Relaxed structures from a DFT study of these cases:
- HfCl4 adsorbed on a full inhibitor layer of (dimethylamino)trimethylsilane (bound by SiMe3(NMe2) → SiMe3(NMe2)*; 0.9 per nm²) on amorphous Al2O3 with 7.2 F per nm²
- the reaction F* + HfCl4 → Cl* + HfFCl3 at a full inhibitor layer of (dimethylamino)trimethylsilane (bound by SiMe3(NMe2) → SiMe3(NMe2)*; 0.9 per nm²) on amorphous Al2O3 with 7.2 F per nm²
- the reaction HfCl4 → HfCl3* + Cl* at a full inhibitor layer of (dimethylamino)trimethylsilane (bound by SiMe3(NMe2) → SiMe3(NMe2)*; 0.9 per nm²) on amorphous Al2O3 with 7.2 F per nm²
- the reaction [C5H15NSi]* + HfCl4 → [C5H15NSi]·HfCl4 at a full inhibitor layer of (dimethylamino)trimethylsilane (bound by SiMe3(NMe2) → SiMe3(NMe2)*; 0.9 per nm²) on amorphous Al2O3 with 7.2 F per nm²

They can include metastable forms and reference structures, such as a clean host or a free molecule. Learned potentials proposed many of the starting structures, and made any amorphous part.

A slab (Al36C5F8H21NO53Si), relaxed in r2SCAN+rVV10 with the first 52 atoms held:
125
Lattice="10.3634 0 0 -0.0736 10.699 0 0 0 27.5" pbc="T T F"
H 0.559 4.656 6
H 9.607 0.713 6.199
H 5.632 10.403 6.731
O 0.467 5.129 6.829
O 9.748 10.666 6.761
H 9.216 6.821 7.071
O 5.081 10.394 7.52
H 5.85 3.325 7.611
H 1.074 0.032 7.696
O 8.667 6.339 7.703
O 9.895 2.857 7.856
O 7.309 9.059 7.923
O 7.394 1.112 8.008
O 5.21 2.731 8.013
O 2.407 3.369 8.13
Al 9.449 4.684 8.081
Al 1.776 5.05 8.104
O 2.843 6.349 8.106
Al 8.641 10.293 8.097
O 1.708 0.529 8.281
Al 1.059 2.227 8.485
Al 5.694 1.061 8.626
O 7.882 4.029 8.639
O 9.609 8.793 8.656
Al 8.473 2.212 8.85
Al 5.698 9.097 8.78
Al 8.071 7.672 8.858
O 3.776 9.044 9.201
Al 3.864 3.176 9.336
O 0.419 4.942 9.326
O 9.387 0.712 9.424
Al 3.141 7.388 9.432
O 4.031 1.361 9.509
O 6.329 7.542 9.528
Al 2.936 10.63 9.5
O 5.972 10.427 9.972
Al 6.879 4.149 10.114
O 0.801 2.328 10.245
O 5.134 4.168 10.174
Al 10.305 8.272 10.16
O 1.593 7.613 10.329
O 9.011 7.104 10.36
O 7.605 2.534 10.503
O 2.728 4.054 10.619
Al 0.226 0.58 10.739
O 4.096 6.629 10.674
Al 0.954 4.024 10.781
O 1.936 10.629 10.955
O 7.274 5.504 11.122
Al 5.875 6.843 11.183
O 9.971 9.604 11.252
Al 4.009 4.947 11.604
Al 8.882 5.931 11.69
Al 5.892 10.096 11.688
O 10.065 4.587 11.883
Al 1.998 7.241 12.042
Al 8.126 1.857 12.051
O 9.803 1.271 12.23
O 6.333 8.374 12.225
O 7.002 0.579 12.476
O 2.483 5.621 12.532
O 5.22 5.71 12.647
O 0.328 7.452 12.659
Al 2.598 10.44 12.685
O 4.457 10.566 12.663
Al 10.084 9.141 12.906
O 2.778 8.538 12.98
O 8.032 3.248 13.128
O 2.287 1.446 13.326
O 5.212 2.516 13.345
O 8.626 5.936 13.472
O 0.904 10.192 13.592
Al 9.502 4.315 13.723
Al 0.44 1.211 13.75
Al 5.742 0.706 13.939
F 0.362 3.007 13.974
Al 7.06 8.462 13.968
O 8.843 8.531 13.955
Al 3.601 2.333 14.072
Al 6.639 3.191 14.238
Al 2.245 5.215 14.27
Al 9.933 6.946 14.32
Al 5.151 5.968 14.374
O 0.535 5.43 14.482
O 3.164 3.855 14.65
Al 2.748 8.134 14.717
O 6.604 9.991 14.671
O 3.467 6.516 14.832
O 6.479 7.062 14.88
F 4.258 1.019 15.065
O 9.509 1.154 15.059
O 6.821 1.682 15.101
O 6.126 4.652 15.065
F 1.055 7.87 15.153
O 8.666 4.1 15.424
Al 7.911 0.374 15.628
Al 7.576 5.628 15.62
F 3.432 9.258 15.693
F 9.011 6.725 15.847
Al 9.415 2.634 16.128
F 0.502 2.996 16.844
H 4.657 3.458 16.834
F 8.194 9.946 16.806
H 4.287 6.675 17.044
F 8.32 1.868 17.192
H 6.18 2.802 17.45
H 6.58 7.795 17.38
N 7.25 5.775 17.613
C 5.303 3.396 17.71
H 9.343 5.37 17.782
H 8.285 7.639 17.777
C 7.297 7.235 17.975
C 4.34 6.308 18.068
H 8.286 4.026 18.27
C 8.413 5.109 18.287
H 3.387 5.813 18.278
Si 5.705 5.082 18.365
H 4.758 2.853 18.488
H 4.421 7.177 18.723
H 7.071 7.367 19.036
H 8.475 5.435 19.326
C 6.005 4.955 20.206
H 6.676 4.135 20.462
H 5.039 4.739 20.672
H 6.385 5.869 20.665

A slab (Al36C5Cl4F8H21HfNO53Si), relaxed in r2SCAN+rVV10 with the first 52 atoms held:
130
Lattice="10.3634 0 0 -0.0736 10.699 0 0 0 32.5" pbc="T T F"
H 0.559 4.656 6
H 9.607 0.713 6.199
H 5.632 10.403 6.731
O 0.467 5.129 6.829
O 9.748 10.666 6.761
H 9.216 6.821 7.071
O 5.081 10.394 7.52
H 5.85 3.325 7.611
H 1.074 0.032 7.696
O 8.667 6.339 7.703
O 9.895 2.857 7.856
O 7.309 9.059 7.923
O 7.394 1.112 8.008
O 5.21 2.731 8.013
O 2.407 3.369 8.13
Al 9.449 4.684 8.081
Al 1.776 5.05 8.104
O 2.843 6.349 8.106
Al 8.641 10.293 8.097
O 1.708 0.529 8.281
Al 1.059 2.227 8.485
Al 5.694 1.061 8.626
O 7.882 4.029 8.639
O 9.609 8.793 8.656
Al 8.473 2.212 8.85
Al 5.698 9.097 8.78
Al 8.071 7.672 8.858
O 3.776 9.044 9.201
Al 3.864 3.176 9.336
O 0.419 4.942 9.326
O 9.387 0.712 9.424
Al 3.141 7.388 9.432
O 4.031 1.361 9.509
O 6.329 7.542 9.528
Al 2.936 10.63 9.5
O 5.972 10.427 9.972
Al 6.879 4.149 10.114
O 0.801 2.328 10.245
O 5.134 4.168 10.174
Al 10.305 8.272 10.16
O 1.593 7.613 10.329
O 9.011 7.104 10.36
O 7.605 2.534 10.503
O 2.728 4.054 10.619
Al 0.226 0.58 10.739
O 4.096 6.629 10.674
Al 0.954 4.024 10.781
O 1.936 10.629 10.955
O 7.274 5.504 11.122
Al 5.875 6.843 11.183
O 9.971 9.604 11.252
Al 4.009 4.947 11.604
Al 8.882 5.941 11.694
Al 5.89 10.094 11.683
O 10.068 4.606 11.885
Al 8.132 1.837 12.043
Al 1.983 7.238 12.043
O 9.813 1.27 12.225
O 6.338 8.38 12.207
O 7.015 0.558 12.47
O 2.467 5.621 12.521
O 5.205 5.709 12.654
O 0.301 7.429 12.661
Al 2.601 10.43 12.688
O 4.459 10.548 12.662
Al 10.071 9.136 12.904
O 2.757 8.53 12.979
O 8.052 3.243 13.103
O 2.306 1.426 13.337
O 5.222 2.49 13.308
O 8.615 5.894 13.514
O 0.896 10.18 13.588
Al 0.454 1.203 13.75
Al 9.566 4.262 13.7
Al 5.746 0.688 13.946
F 0.452 3.013 13.903
O 8.835 8.496 13.944
Al 7.047 8.495 13.957
Al 3.62 2.333 14.061
Al 6.642 3.153 14.199
Al 2.252 5.226 14.261
Al 5.11 5.941 14.4
Al 9.959 6.966 14.369
O 0.541 5.435 14.483
O 3.229 3.892 14.587
Al 2.738 8.15 14.722
O 6.589 9.993 14.69
O 3.444 6.535 14.834
O 6.483 7.042 14.765
O 9.525 1.194 15.029
O 6.183 4.641 14.994
F 4.274 1.038 15.068
O 6.832 1.672 15.076
Al 7.671 5.642 15.145
F 1.035 7.878 15.171
O 8.707 4.089 15.38
Al 7.933 0.389 15.668
F 3.375 9.333 15.653
F 8.934 6.686 15.869
Al 9.389 2.628 16.143
F 8.352 9.84 16.656
F 0.486 2.982 16.838
F 8.291 1.744 17.124
H 2.922 5.639 17.076
H 1.172 5.631 17.388
Cl 5.416 6.196 17.679
C 2.16 5.452 17.832
H 1.589 7.966 17.845
H 3.361 7.915 17.911
H 2.207 4.409 18.134
H 9.727 7.147 18.335
C 2.449 7.755 18.487
H 10.267 4.173 19.027
N 2.392 6.352 18.998
H 2.441 8.459 19.317
C 9.941 7.321 19.393
H 10.163 8.382 19.516
Hf 4.592 5.87 19.895
H 9.014 7.115 19.935
C 0.239 4.453 20.027
Si 0.891 6.192 20.089
H 0.947 3.7 20.367
Cl 3.636 3.867 20.612
H 9.729 4.418 20.684
Cl 6.749 5.28 20.65
Cl 4.43 7.791 21.189
C 1.285 6.696 21.831
H 1.596 7.736 21.92
H 2.044 6.07 22.301
H 0.36 6.576 22.404

A molecule (C5Cl4H15HfNSi), relaxed in r2SCAN+rVV10:
27
C5Cl4H15HfNSi
Si -0.94 -0.024 0.455
C -2.36 -0.547 -0.644
H -3.275 -0.498 -0.048
H -2.502 0.114 -1.501
H -2.268 -1.568 -1.015
C -0.74 -1.276 1.812
H 0.064 -1.034 2.508
H -0.572 -2.285 1.437
H -1.675 -1.282 2.381
C -1.38 1.646 1.151
H -2.268 1.508 1.776
H -1.645 2.362 0.372
H -0.602 2.083 1.773
C 0.575 1.431 -1.242
N 0.57 0.086 -0.596
C 0.478 -0.924 -1.689
H -0.389 1.637 -1.721
H 1.348 1.464 -2.007
H 0.775 2.202 -0.501
H 0.301 -1.915 -1.276
H 1.412 -0.945 -2.252
H -0.332 -0.673 -2.379
Hf 2.758 -0.268 0.495
Cl 1.981 1.364 1.997
Cl 2.176 -2.531 0.62
Cl 3.713 0.408 -1.527
Cl 4.795 -0.535 1.62
